Task: estimate the DFT (PBE) result for Sc2Zr3Al3 intermetallic [Amm2, orthorhombic].
Answer: enthalpy of formation -0.16 eV per atom

Task: estimate the DFT (PBE) result for lead zirconate titanate 50/50 [P4/mmm, tetragonal] (remark: doubtful: it includes the strain energy of another functional's geometry).
Answer: enthalpy of formation -2.36 eV per atom

Task: estimate the PET-OMat-S (machine-learned potential) result for TaW intermetallic [Cmmm, orthorhombic].
Answer: enthalpy of formation -0.06 eV per atom

Task: estimate the DFT (PBE) result for the sodium manganese oxide Na5MnO4 [Pmn21, orthorhombic] (spins ferromagnetic).
Answer: enthalpy of formation -1.45 eV per atom

Task: estimate the DFT (PBE) result for ordered Sc0.5In0.5N [P4/mmm, tetragonal].
Answer: enthalpy of formation -0.73 eV per atom

Task: estimate the DFT (PBEsol) result for a 2D form of lead dichloride.
Answer: enthalpy of formation -1.13 eV per atom

Task: estimate the DFT (PBE) result for Co11GeSi4 [Pm-3m, cubic].
Answer: enthalpy of formation -0.24 eV per atom

Task: estimate the DFT (PBEsol) result for the zirconium niobium nitride ZrNb2N3 [P-3m1, trigonal].
Answer: enthalpy of formation -1.46 eV per atom

Task: estimate the DFT (PBE) result for the cobalt gold germanide Co6AuGe4 [R-3m, rhombohedral].
Answer: enthalpy of formation 0.00 eV per atom

Task: estimate the MACE-MPA-0 (machine-learned potential) result for AlAg intermetallic [R-3m, rhombohedral].
Answer: enthalpy of formation -0.05 eV per atom

Task: estimate the DFT (PBEsol) result for ordered NbAs0.5P1.5 [Cm, monoclinic].
Answer: enthalpy of formation -0.73 eV per atom

Q: What does DFT (PBE) give for tavorite LiHFePO5 (spins ferromagnetic)?
A: The enthalpy of formation is -1.81 eV per atom.

Q: What does DFT (PBE) give for monoclinic HfO2 [P21/c]?
A: The enthalpy of formation is -3.55 eV per atom.
As measured, it has a formation enthalpy of -3.9547 eV/atom (monoclinic, 298 K).

Q: What does r²SCAN+rVV10 give for MoSTe [R3m] (remark: doubtful: it includes the strain energy of another functional's geometry)?
A: The enthalpy of formation is -0.62 eV per atom.

Q: What does PET-OMat-S (machine-learned potential) give for Au10InBi intermetallic [C2, monoclinic]?
A: The enthalpy of formation is -0.04 eV per atom.

Task: estimate the r²SCAN+D3(BJ) result for ZrSnS3Se [P3m1].
Answer: enthalpy of formation -1.18 eV per atom